Calculated properties

r2SCAN-D4//ωB97X-D3(BJ) predicts that the gas-phase dissociative electron attachment e⁻ + Zr(OEt)3 → Zr(OEt)2 + OEt⁻ (remark: not checked against measurements; a ground state's spin is unsure) has a reaction threshold energy from thermochemistry at 0 K of 3.53 eV.